DFT results

Formula, Space group, Functional, Calculated band gap [eV]
Pb3CdSSe3, P4mm, WC, 0.0